With DD-RSH-CAM, we obtain for Nb_Se in triclinic Na2H4NiSe2O10 (P-1) (substituted fraction x = 1/4) a theoretical largest Eg near the Fermi energy of 4.475 eV, a theoretical highest occupied to lowest unoccupied eigenvalue gap of 4.475 eV, a total magnetic moment per cell of 3 μ_B and a maximum site-projected spin moment of 1.864 μ_B.